First-principles data

Within r²SCAN, TlBaSrYCu2O7 (Pm) is found to have a net magnetic moment μ of 0.00 μB per atom. Within r²SCAN+U, Cs2NaCrO4 (P2_1) is found to have a net magnetic moment μ of 0.12 μB per atom. Within r²SCAN, Ti6NiCu (I4/mmm) is found to have a net magnetic moment μ of 0.00 μB per atom. Ca4Ni2RuC5 (C2/m) was studied in r²SCAN, where its net magnetic moment μ equals 0.02 μB per atom. Within r²SCAN, Li4Pa3S8 (C2) is found to have a net magnetic moment μ of 0.00 μB per atom. Yb2AmNbO6 (Pc) was studied in r²SCAN, where its net magnetic moment μ equals 0.60 μB per atom. K2InUBr6 (C2/m) was studied in r²SCAN+U, where its net magnetic moment μ equals 0.30 μB per atom. Within r²SCAN+rVV10, La2Fe2I (P6_3/mmc) is found to have a net magnetic moment μ of 0.00 μB per atom. Within r²SCAN, Ag5SeO6 (C2/m) is found to have a net magnetic moment μ of 0.00 μB per atom. Within r²SCAN+U+rVV10, FePdBr7 (Pc) is found to have a net magnetic moment μ of 0.00 μB per atom. K3Pu2O7 (I4/mmm) was studied in r²SCAN, where its net magnetic moment μ equals 0.00 μB per atom. Ba2SrBiO6 (P-31c) was studied in r²SCAN, where its net magnetic moment μ equals 0.10 μB per atom. Within r²SCAN, Zr8Mn (I4/mmm) is found to have a net magnetic moment μ of 0.40 μB per atom. Sc3Mn2RhGe3 (Amm2) was studied in r²SCAN, where its net magnetic moment μ equals 0.00 μB per atom. Within r²SCAN+U, CdNi(TeO3)2 (P1) is found to have a net magnetic moment μ of 0.00 μB per atom. V2Mn3Ga3 (Immm) was studied in r²SCAN, where its net magnetic moment μ equals 0.44 μB per atom. Within r²SCAN, HfTi4Sn (P6/mmm) is found to have a net magnetic moment μ of 0.00 μB per atom. Within r²SCAN, Nb2Cr3Al (R-3m) is found to have a net magnetic moment μ of 0.00 μB per atom. Within r²SCAN, Ba3YbRuIrO9 (P6_3mc) is found to have a net magnetic moment μ of 0.00 μB per atom. Pd5Pt (P-6m2) was studied in r²SCAN, where its net magnetic moment μ equals 0.40 μB per atom. Within r²SCAN, Na3Y2NpS6 (C2/m) is found to have a net magnetic moment μ of 0.00 μB per atom. Within r²SCAN+rVV10, Rb3U2HfTe6 (C2/m) is found to have a net magnetic moment μ of 0.00 μB per atom. NiSbS (Pmn21) was studied in r²SCAN, where its net magnetic moment μ equals 0.16 μB per atom. TlCoAsCl6 (P312) was studied in r²SCAN+U+rVV10, where its net magnetic moment μ equals 0.33 μB per atom. Within r²SCAN+U, MgNpO4 (Cmmm) is found to have a net magnetic moment μ of 0.00 μB per atom. Within r²SCAN, VIr3Ga2 (P4/mmm) is found to have a net magnetic moment μ of 0.00 μB per atom. Tl2TcBrCl6 (P1) was studied in r²SCAN+rVV10, where its net magnetic moment μ equals 0.20 μB per atom. TiV2S6 (C2/m) was studied in r²SCAN+rVV10, where its net magnetic moment μ equals 0.23 μB per atom. Ni5SnB (P4/mmm) was studied in r²SCAN, where its net magnetic moment μ equals 0.05 μB per atom. Ag2PbNpI8 (P-1) was studied in r²SCAN+U, where its net magnetic moment μ equals 0.00 μB per atom. Co3Sn4 (R-3m) was studied in r²SCAN, where its net magnetic moment μ equals 0.00 μB per atom. Within r²SCAN, YSc2PuO8 (Cmmm) is found to have a net magnetic moment μ of 0.00 μB per atom.